* NbVN2 (Pmm2), (001) plane strained biaxially by +1.6%: r²SCAN (remark: without LO-TO splitting) highest phonon wavenumber at q = 0 (without LO–TO splitting) 620 cm⁻¹
* HfPtS2Te2 (Pm), (001) plane strained biaxially by -2%: rev-vdW-DF2 electronic DOS in a window of about ±0.2 eV centered on the Fermi energy 0.237 states/eV per atom, strain energy 5.661 meV/atom, mean in-plane stress σ_∥ (positive = tensile) -1.851 GPa